## a-SiO2 with an OH site density of 4.1 sites/nm², reaction O-H* + Ru(EtCp)(dmpd) → O-Ru(EtCp)* + Hdmpd (Ru(EtCp)(dmpd) = (2,4-dimethylpentadienyl)(ethylcyclopentadienyl)ruthenium), 1.45 nm² supercell, gas pressure 10 Pa
transition-state theory on HSE06-D3(BJ)//r2SCAN+rVV10 results
remark: r2SCAN+rVV10 missed its lab check on sticking probabilities; an approximate top, which may be no true saddle; one patch of a glass that a learned potential made; the slab has a lower form
Arrhenius activation energy of the reaction from the adsorbed state at 250 °C: 0.66 eV
log10 of the rate constant from the adsorbed state in s⁻¹ at 250 °C: 6.4
log10 of the rate constant of the reverse reaction in s⁻¹ at 250 °C: 10.8
log10 of forward reaction events per site per second at 250 °C, disregarding the reverse reaction: 3.7

## clean W(110) surface, reaction MoCl5 → MoCl4* + Cl* at a full inhibitor layer of methanesulfonic acid (bound by MeSO3H → CH3SO3* + ½ H2; 6.1 per nm²), less one molecule per cell,, 1.48 nm² supercell, gas pressure 10 Pa
transition-state theory on rev-vdW-DF2//r2SCAN+rVV10 results
remark: not checked against measurements; from a constrained structure, not a true saddle; the inhibitors move aside, over an unknown barrier; with estimated vibrations
Arrhenius activation energy of the reaction from the adsorbed state at 400 °C: 2.46 eV
log10 of the rate constant from the adsorbed state in s⁻¹ at 400 °C: -5.2
log10 of the rate constant of the reverse reaction in s⁻¹ at 400 °C: -3.0
log10 of forward reaction events per site per second at 400 °C, disregarding the reverse reaction: -6.4